| Compound | Space group | System | Method | Result |
|---|---|---|---|---|
| Ni4AuSn | C2/m | - | GGA-PBEsol | density of states within about 0.4 eV of the Fermi energy 1.197 states/eV per atom |
| Zr2BTe | P63/mmc | neutral Te vacancy, 32-atom cell | HSE12s | density of states within about 0.4 eV of the Fermi energy 0.432 states/eV per atom |
| monoclinic Mn6WMo2Si3 | #12 | - | r²SCAN | density of states within about 0.4 eV of the Fermi energy 0.482 states/eV per atom; polycrystalline shear modulus in the Voigt-Reuss-Hill approximation 149.3 GPa; Hill Young's modulus E_H 380.6 GPa; energy of mixing ΔE_mix (reference states: WMn2Si and MoMn2Si, both in space group P4/mmm) 0.403 meV/atom; polycrystalline Poisson's ratio ν (Hill average) 0.275; longitudinal sound velocity v_l (polycrystalline) 7.230 km/s |
| tetragonal RhNb | #123 | tantalum substituting for rhodium, 1/16 substitution | optB86b-vdW | density of states within about 0.4 eV of the Fermi energy 0.813 states/eV per atom |
| Sc3Hf3MnSe2 | P-62m | - | r2SCAN+rVV10 | density of states within about 0.4 eV of the Fermi energy 0.932 states/eV per atom |
| triclinic In2Pt2Sr | #2 | lead substituting for indium (4-fold site), 1/12 substitution | GGA-PBEsol | density of states within about 0.4 eV of the Fermi energy 0.468 states/eV per atom |
| trigonal Zn15Rh | #149 | neutral zinc vacancy (site 1 of 5), periodic cell with 48 atoms | GGA-PBEsol | density of states within about 0.4 eV of the Fermi energy 0.254 states/eV per atom |
| tetragonal AgLa2Sr | #99 | barium substituting for strontium, 1/8 substitution | LDA | density of states within about 0.4 eV of the Fermi energy 1.250 states/eV per atom |